Compound; Symmetry; Functional; B_0 [GPa]
GaAl2BAs4; Amm2; PET-OMAD-S (machine-learned potential); 76